crystal	space group	case	functional	partial charge on hydrogen from Bader analysis [e]	H Bader volume [Å^3]
Ta<sub>4</sub>N<sub>5</sub>	I4/m	H bound to the N vacancy, most stable of the nonequivalent N vacancy sites, H neighboring 5 Ta	DFT (r2SCAN)	-0.67	5.7